Calculated properties

1. Ba3LaInP4 (space group P-43n): HSE06 hybrid DFT magnetic moment 0.00 μB/atom
2. In2Ti5O12 (space group C2/m, monoclinic): r2SCAN meta-GGA magnetic moment 0.00 μB/atom
3. SrNd2B15H2 (space group P4/mmm, tetragonal): r2SCAN meta-GGA bulk modulus 127 GPa
4. Sc3BC3 (space group Cmcm), spin-orbit: if heavy: r²SCAN with the coupling to phonons Sommerfeld coefficient γ in r2SCAN, with any correction for spin-orbit coupling 3.46 mJ/(mol K²)
5. 2H-Ge0.5Si0.5: r2SCAN meta-GGA volume 21.3 Å³/atom
6. ThSnNSeI (space group P4/nmm, tetragonal), (102) facet: r2SCAN meta-GGA surface energy 0.51 J/m2
7. K2Ag (space group I4/mcm, tetragonal): r2SCAN meta-GGA formation energy 0.11 eV/atom
8. NaBiSe2 (space group R-3m, rhombohedral), (10-11) facet: r2SCAN meta-GGA surface energy 0.38 J/m2
9. Ta3W4B2 (space group Cmmm, orthorhombic), (130) facet: r2SCAN meta-GGA work function 4.16 eV
10. MgGe3Te4 (space group R-3m): r²SCAN+rVV10 formation energy -0.24 eV/atom
11. BeGeAs2 (space group I-42d): r2SCAN meta-GGA calculated least direct gap 1.37 eV
12. LaSc3Te6 (space group Cmc21, orthorhombic): HSE06 hybrid DFT volume 34.0 Å³/atom